First-principles data

Crystal, Symmetry, Functional, Remark, Result
TiMoRu₂P₂ (titanium molybdenum ruthenium phosphide), P2₁/m, r²SCAN, the magnetic order is undecided, site magnetic moment (max.) 0.45 Bohr magnetons; volume magnetization μ0M 0.06 T; absolute value of the spin polarization at EF 16 %; energy of the lowest non-ferromagnetic order relative to the ferromagnetic state 6 meV per magnetic atom
intermetallic Ni₃Cu₂Be₄Zn₂, I4/mmm, r²SCAN, the magnetic order is undecided, site magnetic moment (max.) 0.07 Bohr magnetons; volume magnetization μ0M 0.02 T; absolute value of the spin polarization at EF 1 %; energy of the lowest non-ferromagnetic order relative to the ferromagnetic state 0.0 meV per magnetic atom
NbFeSi (niobium iron silicide), Pnma, r²SCAN, -, site magnetic moment (max.) 2.35 Bohr magnetons; volume magnetization μ0M 0.00 T; absolute value of the spin polarization at EF 0.0 %; energy of the lowest non-ferromagnetic order relative to the ferromagnetic state -66 meV per magnetic atom
intermetallic ScIrBi, I4mm, r2SCAN+rVV10, -, site magnetic moment (max.) 0.15 Bohr magnetons; volume magnetization μ0M 0.00 T; absolute value of the spin polarization at EF 3 %; energy of the lowest non-ferromagnetic order relative to the ferromagnetic state 2 meV per magnetic atom
UOsB4, Cmmm, r²SCAN, -, site magnetic moment (max.) 1.52 Bohr magnetons; volume magnetization μ0M 0.00 T; absolute value of the spin polarization at EF 0.0 %; energy of the lowest non-ferromagnetic order relative to the ferromagnetic state -8 meV per magnetic atom
intermetallic LuY₂Pt, Pnma, r²SCAN, the magnetic order is undecided, site magnetic moment (max.) 0.17 Bohr magnetons; volume magnetization μ0M 0.12 T; absolute value of the spin polarization at EF 23 %; energy of the lowest non-ferromagnetic order relative to the ferromagnetic state 1 meV per magnetic atom
Ba2Pd2In, Immm, r²SCAN, the magnetic order is undecided, site magnetic moment (max.) 0.04 Bohr magnetons; volume magnetization μ0M 0.03 T; absolute value of the spin polarization at EF 31 %
TiBrCl, P3̄m1, r2SCAN+rVV10, -, site magnetic moment (max.) 0.90 Bohr magnetons; volume magnetization μ0M 0.00 T; energy of the lowest non-ferromagnetic order relative to the ferromagnetic state -34 meV per magnetic atom
CaUSi (calcium uranium silicide), P4/nmm, r²SCAN, -, site magnetic moment (max.) 2.12 Bohr magnetons; volume magnetization μ0M 0.00 T; absolute value of the spin polarization at EF 0.0 %; energy of the lowest non-ferromagnetic order relative to the ferromagnetic state -46 meV per magnetic atom
Ca₁₉CrS₂₀ (calcium chromium sulfide), P2₁, r²SCAN, the magnetic order is undecided, site magnetic moment (max.) 3.59 Bohr magnetons; volume magnetization μ0M 0.05 T
Dy₂Ni₃B₆ (dysprosium nickel boride), Cmmm, r²SCAN, 4f moments left out; the magnetic order is undecided, site magnetic moment (max.) 0.29 Bohr magnetons; volume magnetization μ0M 0.05 T; absolute value of the spin polarization at EF 17 %; energy of the lowest non-ferromagnetic order relative to the ferromagnetic state 4 meV per magnetic atom
PaTe (protactinium telluride), R3̄m, r²SCAN, -, site magnetic moment (max.) 1.58 Bohr magnetons; volume magnetization μ0M 0.00 T; absolute value of the spin polarization at EF 0.0 %; energy of the lowest non-ferromagnetic order relative to the ferromagnetic state -87 meV per magnetic atom